Computed values

Calculations on hexagonal MnPtGa in P63/mmc with MS0 yield a calculated band gap of 0.00 eV.
With PBEsol, we obtain for AlB2PAs2 in Imm2, #44 a formation energy of -0.13 eV/atom.